Calculated properties

Task: estimate the PBE0-D3(BJ)//ωB97X-D3(BJ) result for the dissociative attachment process e + CH2Br → H + CHBr⁻ in the gas phase (remark: not checked against measurements).
Answer: thermochemical threshold at 0 K 2.93 eV

Q: What does detailed balance with unit sticking on optB88-vdW//rev-vdW-DF2 give for (CH3)2NNH2 on the (111) surface of nickel (remark: the same calculation in rev-vdW-DF2 missed its lab check on binding energies)?
A: The log10(k_des/s⁻¹) at 200 °C is 3.0, the log10(k_des/s⁻¹) at 300 °C is 5.5 and the log10(k_des/s⁻¹) at 400 °C is 7.3.

Q: What does rev-vdW-DF2 give for the band of the antisymmetric Hf-Cl stretch of Cl bonded to Hf (the lower in wavenumber of 2 such; one mode per cell) at the reacting site after the step Hf-O-H* + HfCl4 → Hf-O-HfCl3* + HCl (earlier: HfCl4 binds at O-H and loses Cl as HCl, then H2O replaces the grafted group's Cl with OH, releasing HCl (three times)) on α-cristobalite SiO2(101) with 4.9 single silanols per nm² (1.6 nm² cell) (remark: not checked against measurements; the product may have lower forms; less sure, as it couples to atoms that were held)?
A: The IR intensity per cell from the dynamic dipole normal to the surface is 0.1 km/mol.

Q: What does transition-state theory on rev-vdW-DF2//r2SCAN+rVV10 (no better than guessing on published processes) give for the initial uptake of MoCl5 with no inhibitor on bare Mo(110) versus amorphous TiO2 with 4.1 OH per nm² (precursor at 10 Pa) (remark: this method missed its lab check on sticking probabilities; first steps on ideal surfaces, not a film's selectivity; one patch of a glass that a learned potential made; this approach missed its lab check on selectivity; uptake on Mo(110) may be too high)?
A: The log10(R_Mo(110)/R_TiO2) for uptake at 250 °C is 0.3.

Task: estimate the ωB97M-V//ωB97X-D3(BJ) result for the gas-phase dissociation AsH2(tBu)⁺ → AsH2⁺ + tBu (remark: not checked against measurements).
Answer: 0 K dissociation energy 3.18 eV

Task: estimate the r2SCAN meta-GGA result for an In atom (bonded to 6 O at 2.14 to 2.44 Å) in amorphous In-Ga-O with In:Ga = 2:1 (defect-free quenched configuration #2) (remark: such values missed their lab check, which had only other elements; a learned potential made the glass; the sign means little, as η is near 1).
Answer: QCC C_Q for In-115 202 MHz and asymmetry η_Q of the quadrupole coupling tensor 0.96

Q: What does RPBE give for B trapped at a vacancy in Co (space group Fm-3m) (ferromagnetic) (remark: not checked against measurements)?
A: The base-10 logarithm of the number of vacancies per host atom needed to bind half of the boron atoms at 100 °C is -15.7, the base-10 logarithm of the number of vacancies per host atom needed to bind half of the boron atoms at 400 °C is -9.7 and the base-10 logarithm of the number of vacancies per host atom needed to bind half of the boron atoms at 800 °C is -6.9.

Task: estimate the RPBE//r2SCAN+rVV10 result for the reaction SiH4(g) → SiH3* + H* (dissociative adsorption) at the two atoms of one dimer (bare Ge and bare Ge) on clean Si0.75Ge0.25(001)-2×1, strained to the lattice of Si (−1.0%) (2.36 nm² cell) (remark: not checked against measurements; one random arrangement of the alloy).
Answer: pre-reaction adsorption energy, negative when bound 0.19 eV and overall reaction energy, from the separated reactants to the product -0.89 eV

Task: estimate the LAK + Landauer transport result for the Si-terminated fluorite NiSi2(111) / 14.3 O atoms per nm² / Si-terminated fluorite NiSi2(111) junction (listed from the bottom up, close-packed rows parallel, the two leads aligned) (remark: the same calculation in r2SCAN missed its lab check on sharp joins of pure metals; an idealized interface; a lower structure may exist).
Answer: RA product 9.62 fΩ m², mean electron reflectance 84.1 % and ballistic Landauer conductance per unit area 0.08743 ×10¹⁵ S/m²

Task: estimate the LAK on r2SCAN geometries result for an In atom (bonded to 5 O and 1 H; to 5 O without the defect; 1.93 Å from the defect) at an O vacancy holding one H (charge +1; as H on metal; the missing O was bonded to 1 In and 3 Zn; nearest metals Zn at 2.0 Å, Zn at 2.1 Å, Zn at 2.4 Å, In at 2.5 Å and In at 3.0 Å) in amorphous In-Ga-Zn-O (In:Ga:Zn = 3:1:1) (remark: such values missed their lab check, which had only other elements; a learned potential made the glass).
Answer: QCC C_Q for In-115 258 MHz

Task: estimate the HSE06 ΔSCF on r2SCAN geometries result for Ag_i in beta-Si3N4 (space group P6_3/m) (charge -1, atom: Ag with 5 Si at 2.51 to 3.08 Å and 9 N at 2.52 to 2.97 Å, part of the defect) (remark: such values missed their lab check, which had only other elements).
Answer: Ag 3d core-level binding energy shift relative to substitutional Ag on the Si site in charge state -3 2.42 eV

Task: estimate the transition-state theory on r2SCAN+rVV10 result for the reaction HfCl4 → HfCl3* + Cl* at a full inhibitor layer of butylphosphonic acid (bound by BuPO3H2 → PC4H10O3* + ½ H2; 5.4 per nm²) on W(110) (clean surface) (1.48 nm² supercell, gas pressure 10 Pa) (remark: not checked against measurements; from a constrained structure, not a true saddle; includes a rearrangement of the surface; the inhibitors move aside, over an unknown barrier; the top may be a constrained point on the way into the layer; with estimated vibrations).
Answer: decadic logarithm of the reverse reaction rate constant, k in s⁻¹, at 250 °C -1.1

Q: What does r2SCAN+rVV10 give for TiO2 (anatase, 8 f.u.) with 2 of the Ti sites occupied by Al and 1 of the O sites vacant (most stable of the configurations tested, unstressed P-1 structure) (remark: not checked against measurements; the anatase cell is partly reconstructed; a lower form of the anatase cell exists)?
A: The shortest lattice parameter is 3.404 Å, the second-longest lattice constant is 3.623 Å, the longest unit-cell edge is 10.292 Å, the volume per formula unit is 30.90 Å³ and the largest displacement magnitude u_max from ideal positions is 1.28 Å.

Q: What does PBEsol on rescaled r2SCAN geometries give for a free-standing (100) nanofilm (thickness 1.35 nm) of cubic Ir (space group Fm-3m) (7 monolayers) (remark: not checked against measurements)?
A: The energy per atom relative to the bulk crystal at 0 K is 0.433 eV/atom and the excess energy per unit nominal surface area at 0 K is 3.31 J/m².

Q: What does ωB97M-V//ωB97X-D3(BJ) give for gaseous InCl2(NEt2) (name: dichloro(diethylamido)indium)?
A: The N(2p) character of the hole left by vertical ionisation is 71 %, the H(1s) character of the hole left by vertical ionisation is 12 %, the C(2p) character of the hole left by vertical ionisation is 7 %, the In(5p) character of the hole left by vertical ionisation is 4 % and the rms radius of the hole orbital for vertical ionization is 1.6 Å.

Task: estimate the DFT-LDA result for a 4-layer stack of WS2 in AbA CaC AbA BcB stacking (sites lettered from the bottom, anions in capitals) (remark: not checked against measurements; the LDA lacks long-range dispersion).
Answer: E_b per interface 12.09 meV/Å²

Task: estimate the rev-vdW-DF2 result for the reaction Ru(EtCp)(dmpd)* → Ru(EtCp)* + dmpd* on Ru(0001) precovered with 10.1 H per nm² (1.59 nm² cell, dmpd: 2,4-dimethylpentadienyl) (remark: this method missed its lab check on clean surfaces' barriers; the search may have missed a lower arrangement of the layer; only an estimate, as no saddle converged; further bonds break past the saddle).
Answer: reaction barrier measured from the adsorbed reactant 0.68 eV

Task: estimate the DD-PBE0 result for interstitial O in amorphous In-Ga oxide (In:Ga = 1:1) (at a site where it rests at charge 0 as a peroxide ion, with O bonded to In at 2.24 Å, In at 2.39 Å, In at 2.63 Å, and O bonded to In at 2.13 Å, In at 2.17 Å, Ga at 2.34 Å, Fermi level at the conduction band minimum, against ½O2) (remark: a learned potential made the glass; not checked against measurements, and a related check on crystals missed; one site in one model).
Answer: defect formation energy E^f[X^q] for q = 0 1.05 eV and defect formation energy E^f[X^q] for q = -2 -1.94 eV

Task: estimate the ωB97M-V//r2SCAN+rVV10 result for the reaction GaCl3(g) + H* → GaCl2* + HCl(g) (exchange with a surface group; the two bonds swap partners) at a surface Ge atom next to Ge on H-covered Si(001)-2×1 (2.36 nm² cell) (remark: not checked against measurements).
Answer: pre-reaction adsorption energy, negative when bound -0.69 eV, reaction energy from separated reactants to separated products 0.01 eV, reaction energy ΔE, separated reactants → adsorbed products (before desorption) -0.34 eV and energy cost of desorbing the gaseous product from the surface 0.36 eV

Q: What does transition-state theory on optB88-vdW//r2SCAN+rVV10 give for the reaction O-H* + Ru(EtCp)2 → O-Ru(EtCp)* + EtCpH (Ru(EtCp)2 = bis(ethylcyclopentadienyl)ruthenium) at a full inhibitor layer of acetic acid (bound by AcOH + OH* → C2H3O2* + H2O; 4.1 per nm²), less one molecule per cell, on amorphous TiO2 with 4.1 OH per 100 Å² of surface (1.46 nm² supercell, gas pressure 10 Pa) (remark: not checked against measurements; an unconfirmed saddle; one patch of a glass that a learned potential made; with estimated vibrations)?
A: The Arrhenius parameter E_a for the rate constant from the adsorbed state at 250 °C is 2.08 eV, the lg(k/s⁻¹) for the reaction starting from the adsorbed state, 250 °C is -7.3, the decadic logarithm of the reverse reaction rate constant, k in s⁻¹, at 250 °C is 0.4 and the log10 of the reaction probability at 250 °C is -13.7.

Q: What does LAK on r2SCAN geometries give for an H atom (of a hydroxyl; nearest O at 0.994 and 1.72 Å; its O has Ga at 1.89 Å (which has 4 O), In at 2.17 Å (6 O)) at interstitial H (charge +1; as a hydroxyl; nearest metals Ga at 2.4 Å, In at 2.5 Å, Ga at 2.7 Å, Ga at 2.8 Å and In at 3.2 Å) in amorphous In-Ga-Zn-O (In:Ga:Zn = 2:2:1) (remark: such values missed their lab check, which had only other elements; a learned potential made the glass)?
A: The C_Q(²H) is 0.205 MHz and the asymmetry η_Q of the quadrupole coupling tensor is 0.10.

Task: estimate the PBEsol on r2SCAN+rVV10 geometries result for a free-standing ZrO2 slab (parent phase: tetragonal P42/nmc, orientation: (001), cation layers: 6) (hkl in the 3.6 × 3.6 × 5.2 Å cell setting, O → 2 Cl substitution at a coverage of 1 per 26 Å² on each surface) (remark: not checked against measurements).
Answer: bulk energy of the parent phase with respect to monoclinic P21/c bulk 78.7 meV per cation

Task: estimate the ωB97M-V//ωB97X-D3(BJ) result for the PF3⁻ + Pt(PF3) fragmentation channel of gas-phase Pt(PF3)2⁻ (remark: not checked against measurements).
Answer: 0 K dissociation energy 3.22 eV

Q: What does RPBE//r2SCAN+rVV10 give for the ligand transfer F* + AlCl3 → Cl* + AlFCl2, which hands Cl to a top Al atom (originally bonded to 5 F) on five-coordinate site of α-AlF3(01-12) (1.92 nm² supercell) (remark: r2SCAN+rVV10 missed its lab check on barriers; no saddle was found; the ligand ends on another atom)?
A: The intrinsic barrier from the adsorbed state is 1.27 eV.